Calculated properties

| compound | system | functional | remark | result |
|---|---|---|---|---|
| sublimation 1/2 In2(mmp)2(Me)4(s) → InC7H17O2(g) | molecular crystal, space group P21/c, Z = 2 in the primitive cell | rev-vdW-DF2 | this method missed its lab check on differences between like compounds; this functional's sublimation energies depend on the pseudopotentials | energy of sublimation in the static-lattice approximation 142.9 kJ/mol; enthalpy of sublimation at 298 K, estimated as the static sublimation energy minus 2RT 138.0 kJ/mol |
| sublimation Hf2(dmap)2(OiPr)6(s) → Hf2(dmap)2(OiPr)6(g) | hypothetical P$\bar{1}$ molecular crystal with the packing of its Zr counterpart, primitive cell with Z = 2, disorder represented by an ordered model | rev-vdW-DF2 | this method missed its lab check on differences between like compounds; this functional's sublimation energies depend on the pseudopotentials | energy of sublimation in the static-lattice approximation 164.0 kJ/mol; enthalpy of sublimation at 298 K, estimated as the static sublimation energy minus 2RT 159.0 kJ/mol; energy required to separate the crystal into isolated molecules frozen at their crystal geometry 170.9 kJ/mol; negative of the intramolecular strain energy in the crystal -6.9 kJ/mol |
| solid Al(C4H10NO)(tBu)2 (C4H10NO has SMILES CNCCC[O-]) | molecular crystal, space group Pbcn, 8 formula units per primitive cell, hypothetical packing copied from the Ga analogue | r2SCAN+rVV10//rev-vdW-DF2 | the same calculation in rev-vdW-DF2 missed its lab check on differences between like compounds | energy of sublimation in the static-lattice approximation 119.1 kJ/mol; enthalpy of sublimation at 298 K, estimated as the static sublimation energy minus 2RT 114.1 kJ/mol |
| solid Co(C8H5F3NO)3 (C8H5F3NO has SMILES [O-]C(=Cc1ccccn1)C(F)(F)F) | molecular crystal, space group P21/c, Z = 4 in the primitive cell | r2SCAN-D4//rev-vdW-DF2 | the same calculation in rev-vdW-DF2 missed its lab check on differences between like compounds | energy of sublimation in the static-lattice approximation 159.8 kJ/mol; enthalpy of sublimation at 298 K, estimated as the static sublimation energy minus 2RT 154.8 kJ/mol; DFT-D4 dispersion term in the electronic sublimation energy 96.0 kJ/mol |
| solid Zr(C12H17)(C7H7) (C12H17 has SMILES C=C[CH-]C1=CCC2CC1C2(C)C, C7H7 has SMILES C1=CC=C[CH-]C=C1) | molecular crystal, space group P212121, 4 formula units per primitive cell, an ordered model of a disordered crystal | PBE0-D4//rev-vdW-DF2 | the same calculation in rev-vdW-DF2 missed its lab check on differences between like compounds | energy of sublimation in the static-lattice approximation 103.0 kJ/mol; enthalpy of sublimation at 298 K, estimated as the static sublimation energy minus 2RT 98.1 kJ/mol; DFT-D4 dispersion term in the electronic sublimation energy 114.1 kJ/mol |
| solid Ti(C8H11)Br3 (C8H11 has SMILES Cc1cc[c-](C)c1C) | molecular crystal, space group P$\bar{1}$, Z = 2 in the primitive cell | rev-vdW-DF2 | this method missed its lab check on differences between like compounds; this functional's sublimation energies depend on the pseudopotentials | energy of sublimation in the static-lattice approximation 107.3 kJ/mol; heat of sublimation at 298 K 103.2 kJ/mol; energy required to separate the crystal into isolated molecules frozen at their crystal geometry 109.8 kJ/mol; negative of the intramolecular strain energy in the crystal -2.5 kJ/mol |
| the sublimation Ti2(OiPr)6Cl2(s) → Ti2(OiPr)6Cl2(g) | molecular crystal, space group P43212, 4 formula units per primitive cell | r2SCAN+rVV10//rev-vdW-DF2 | the same calculation in rev-vdW-DF2 missed its lab check on differences between like compounds | energy of sublimation in the static-lattice approximation 139.2 kJ/mol; heat of sublimation at 298 K 136.1 kJ/mol |
| vaporization of solid ZrCl$_4$ according to 2 ZrCl$_4$(s) → Zr$_2$Cl$_8$(g) | 1D chain structure, P2/c, 2 f.u. per primitive cell | rev-vdW-DF2 | this method missed its lab check on differences between like compounds; this functional's sublimation energies depend on the pseudopotentials | energy of sublimation in the static-lattice approximation 166.6 kJ/mol; heat of sublimation at 298 K 161.9 kJ/mol |
| solid W(acac)(OMe)3O | molecular crystal, space group P21/c, Z = 4 in the primitive cell | r2SCAN-D4//rev-vdW-DF2 | the same calculation in rev-vdW-DF2 missed its lab check on differences between like compounds | energy of sublimation in the static-lattice approximation 120.6 kJ/mol; heat of sublimation at 298 K 115.3 kJ/mol; DFT-D4 dispersion term in the electronic sublimation energy 57.7 kJ/mol |
| solid Ti(C10H11)Cl3 (C10H11 has SMILES c1cc2c([cH-]1)C1CCC2C1) | molecular crystal, space group Pca21, 4 formula units per primitive cell | r2SCAN+rVV10//rev-vdW-DF2 | the same calculation in rev-vdW-DF2 missed its lab check on differences between like compounds | energy of sublimation in the static-lattice approximation 114.0 kJ/mol; enthalpy of sublimation at 298 K, estimated as the static sublimation energy minus 2RT 109.0 kJ/mol |
| sublimation 1/2 Al2(C12H27O4Si)2(Me)4(s) → AlC14H33O4Si(g) (C12H27O4Si has SMILES CC(C)(C)O[Si]([O-])(OC(C)(C)C)OC(C)(C)C) | molecular crystal, space group Pnn2, 2 formula units per primitive cell | PBE0-D4//rev-vdW-DF2 | the same calculation in rev-vdW-DF2 missed its lab check on differences between like compounds | energy of sublimation in the static-lattice approximation 153.3 kJ/mol; enthalpy of sublimation at 298 K, estimated as the static sublimation energy minus 2RT 148.4 kJ/mol |
| sublimation of ZnCl$_2$ | framework structure, space group I-42d, 2 formula units per primitive cell | r2SCAN+rVV10//rev-vdW-DF2 | the same calculation in rev-vdW-DF2 missed its lab check on differences between like compounds | energy of sublimation in the static-lattice approximation 155.9 kJ/mol; heat of sublimation at 298 K 152.4 kJ/mol |
| solid Zn(tmeda)(C4H7)2 (C4H7 has SMILES [CH-]=C(C)C) | molecular crystal, space group P21/c, Z = 4 in the primitive cell | r2SCAN+rVV10//rev-vdW-DF2 | the same calculation in rev-vdW-DF2 missed its lab check on differences between like compounds | energy of sublimation in the static-lattice approximation 129.2 kJ/mol; enthalpy of sublimation at 298 K, estimated as the static sublimation energy minus 2RT 124.2 kJ/mol |
| sublimation Al2(C7H8NO)2(Me)4(s) → Al2(C7H8NO)2(Me)4(g) (C7H8NO has SMILES CC([O-])c1ccccn1) | hypothetical molecular crystal built by substitution into the Ga analogue's structure, P2/c, 2 f.u. per primitive cell | PBE0-D4//rev-vdW-DF2 | the same calculation in rev-vdW-DF2 missed its lab check on differences between like compounds | energy of sublimation in the static-lattice approximation 145.8 kJ/mol; enthalpy of sublimation at 298 K, estimated as the static sublimation energy minus 2RT 140.8 kJ/mol; DFT-D4 dispersion term in the electronic sublimation energy 151.5 kJ/mol |
| sublimation 1/2 Al2(NEt2)2(tBu)2Cl2(s) → AlC8ClH19N(g) | hypothetical molecular crystal built by substitution in the Ga analogue's structure, P$\bar{1}$, 1 f.u. in the primitive cell | r2SCAN-D4//rev-vdW-DF2 | the same calculation in rev-vdW-DF2 missed its lab check on differences between like compounds | energy of sublimation in the static-lattice approximation 188.1 kJ/mol; heat of sublimation at 298 K 182.2 kJ/mol |
| the sublimation Al2(C5H8N3)2(Me)4(s) → Al2(C5H8N3)2(Me)4(g) (C5H8N3 has SMILES C1CN2CC[N-]C2=N1) | molecular crystal, space group P-1, 2 formula units per primitive cell, an ordered model of a disordered crystal | rev-vdW-DF2 | this method missed its lab check on differences between like compounds; this functional's sublimation energies depend on the pseudopotentials | energy of sublimation in the static-lattice approximation 152.9 kJ/mol; enthalpy of sublimation at 298 K, estimated as the static sublimation energy minus 2RT 148.0 kJ/mol; energy required to separate the crystal into isolated molecules frozen at their crystal geometry 161.9 kJ/mol; negative of the intramolecular strain energy in the crystal -8.9 kJ/mol |
| solid Zn(Et)2 | molecular crystal, space group I41md, Z = 2 in the primitive cell | PBE0-D4//rev-vdW-DF2 | the same calculation in rev-vdW-DF2 missed its lab check on differences between like compounds | energy of sublimation in the static-lattice approximation 63.7 kJ/mol; heat of sublimation at 298 K 59.4 kJ/mol; DFT-D4 dispersion term in the electronic sublimation energy 61.3 kJ/mol |
| solid Ru(C5F5)(C5H5) (C5F5 has SMILES Fc1c(F)c(F)[c-](F)c1F) | hypothetical molecular crystal built by substitution into the Fe analogue's structure, P21/m, 2 f.u. per primitive cell | r2SCAN+rVV10//rev-vdW-DF2 | the same calculation in rev-vdW-DF2 missed its lab check on differences between like compounds | energy of sublimation in the static-lattice approximation 95.9 kJ/mol; heat of sublimation at 298 K 90.3 kJ/mol |
| crystal-to-vapor transition 1/2 Al$_2$Br$_6$ → AlBr$_3$ | molecular crystal, space group P21/c, Z = 2 in the primitive cell | r2SCAN+rVV10//rev-vdW-DF2 | the same calculation in rev-vdW-DF2 missed its lab check on differences between like compounds | energy of sublimation in the static-lattice approximation 107.5 kJ/mol; heat of sublimation at 298 K 102.8 kJ/mol |
| solid C6H18Ge2S (SMILES [CH3][Ge]([CH3])([CH3])[S][Ge]([CH3])([CH3])[CH3]) | hypothetical molecular crystal built by substitution into the Si analogue's structure, C2/c, 2 f.u. per primitive cell | r2SCAN+rVV10//rev-vdW-DF2 | the same calculation in rev-vdW-DF2 missed its lab check on differences between like compounds | energy of sublimation in the static-lattice approximation 78.7 kJ/mol; heat of sublimation at 298 K 74.0 kJ/mol |
| the sublimation 1/8 Li8(OtBu)8(s) → LiC4H9O(g) | molecular crystal, space group I-4, 1 formula unit per primitive cell | rev-vdW-DF2 | this method missed its lab check on differences between like compounds; the crystal's structure is less sure, from a coarse mesh; this functional's sublimation energies depend on the pseudopotentials | energy of sublimation in the static-lattice approximation 208.6 kJ/mol; heat of sublimation at 298 K 203.7 kJ/mol |
| crystal-to-vapor transition 1/2 Mo$_2$Cl$_{10}$ → MoCl$_5$ | molecular crystal, space group C2/m, Z = 3 in the primitive cell | PBE0-D4//rev-vdW-DF2 | the same calculation in rev-vdW-DF2 missed its lab check on differences between like compounds; the crystal's electronic state is unsure | energy of sublimation in the static-lattice approximation 85.5 kJ/mol; heat of sublimation at 298 K 80.7 kJ/mol |
| the sublimation Al2(NHtBu)2(NMe2)4(s) → Al2(NHtBu)2(NMe2)4(g) | molecular crystal, space group P21/c, 2 formula units per primitive cell | rev-vdW-DF2 | this method missed its lab check on differences between like compounds; this functional's sublimation energies depend on the pseudopotentials | energy of sublimation in the static-lattice approximation 135.4 kJ/mol; enthalpy of sublimation at 298 K, estimated as the static sublimation energy minus 2RT 130.5 kJ/mol; energy required to separate the crystal into isolated molecules frozen at their crystal geometry 136.8 kJ/mol; negative of the intramolecular strain energy in the crystal -1.4 kJ/mol |
| the sublimation Ta4Cl16F4(s) → Ta4Cl16F4(g) | molecular crystal, space group I-4, 1 formula unit per primitive cell | r2SCAN-D4//rev-vdW-DF2 | the same calculation in rev-vdW-DF2 missed its lab check on differences between like compounds | energy of sublimation in the static-lattice approximation 114.1 kJ/mol; heat of sublimation at 298 K 109.1 kJ/mol; DFT-D4 dispersion term in the electronic sublimation energy 80.4 kJ/mol |
| solid Ba(C14H23)2(thf) (C14H23 has SMILES CC(C)c1cc(C(C)C)c(C(C)C)[cH-]1) | molecular crystal, space group C2/c, 2 formula units per primitive cell, hypothetical packing copied from the Sr analogue | PBE0-D4//rev-vdW-DF2 | the same calculation in rev-vdW-DF2 missed its lab check on differences between like compounds | energy of sublimation in the static-lattice approximation 156.5 kJ/mol; enthalpy of sublimation at 298 K, estimated as the static sublimation energy minus 2RT 151.6 kJ/mol; DFT-D4 dispersion term in the electronic sublimation energy 167.9 kJ/mol |
| solid Ga(C9H22N3Si)(Me)2 (C9H22N3Si has SMILES [CH2-][Si](C)(C)C1N(C)CN(C)CN1C) | molecular crystal, space group P21/c, 4 formula units per primitive cell | r2SCAN-D4//rev-vdW-DF2 | the same calculation in rev-vdW-DF2 missed its lab check on differences between like compounds | energy of sublimation in the static-lattice approximation 104.7 kJ/mol; enthalpy of sublimation at 298 K, estimated as the static sublimation energy minus 2RT 99.8 kJ/mol; DFT-D4 dispersion term in the electronic sublimation energy 65.2 kJ/mol |
| sublimation of WSF$_4$ | chain structure, space group Pca21, 8 formula units per primitive cell | rev-vdW-DF2 | this method missed its lab check on differences between like compounds; this functional's sublimation energies depend on the pseudopotentials | energy of sublimation in the static-lattice approximation 66.8 kJ/mol; heat of sublimation at 298 K 62.2 kJ/mol |
| the sublimation 1/2 Al2(NEt2)2H4(s) → AlC4H12N(g) | molecular crystal, space group P21/c, 2 formula units per primitive cell | r2SCAN+rVV10//rev-vdW-DF2 | the same calculation in rev-vdW-DF2 missed its lab check on differences between like compounds | energy of sublimation in the static-lattice approximation 172.0 kJ/mol; heat of sublimation at 298 K 165.8 kJ/mol |
| vaporization of solid CdI$_2$ according to 2 CdI$_2$(s) → Cd$_2$I$_4$(g) | layered structure, space group P-3m1, 1 formula unit per primitive cell | PBE0-D4//rev-vdW-DF2 | the same calculation in rev-vdW-DF2 missed its lab check on differences between like compounds | energy of sublimation in the static-lattice approximation 236.3 kJ/mol; heat of sublimation at 298 K 231.5 kJ/mol |
| the sublimation 1/2 Al2(C7H17N2O)2(Me)4(s) → AlC9H23N2O(g) (C7H17N2O has SMILES CN(C)CC([O-])CN(C)C) | molecular crystal, space group P-1, 1 formula unit per primitive cell, hypothetical packing copied from the In analogue, an ordered model of a disordered crystal | r2SCAN+rVV10//rev-vdW-DF2 | the same calculation in rev-vdW-DF2 missed its lab check on differences between like compounds | energy of sublimation in the static-lattice approximation 144.1 kJ/mol; enthalpy of sublimation at 298 K, estimated as the static sublimation energy minus 2RT 139.1 kJ/mol |
| sublimation 1/2 Al2(C4H7O2)2(Et)4(s) → AlC8H17O2(g) (C4H7O2 has SMILES CC(=O)C(C)[O-]) | ordered representation of a disordered molecular crystal, in space group P$\bar{1}$, primitive cell containing 2 formula units | r2SCAN-D4//rev-vdW-DF2 | the same calculation in rev-vdW-DF2 missed its lab check on differences between like compounds | energy of sublimation in the static-lattice approximation 141.6 kJ/mol; enthalpy of sublimation at 298 K, estimated as the static sublimation energy minus 2RT 136.6 kJ/mol |
| sublimation 1/2 Ga2(C4H11N2)2(Me)4(s) → GaC6H17N2(g) (C4H11N2 has SMILES CC(C)(C)N[NH-]) | molecular crystal, space group Pca21, 4 formula units per primitive cell, an ordered model of a disordered crystal | r2SCAN-D4//rev-vdW-DF2 | the same calculation in rev-vdW-DF2 missed its lab check on differences between like compounds | energy of sublimation in the static-lattice approximation 148.0 kJ/mol; enthalpy of sublimation at 298 K, estimated as the static sublimation energy minus 2RT 143.1 kJ/mol |